First-principles data

r2SCAN+SOC gives the (11-20) AgAuPt2Sc4 surface (space group R-3m) (11.7 Å film) an average DOS within approximately ±0.2 eV of the Fermi level of 0.665 states/eV per atom.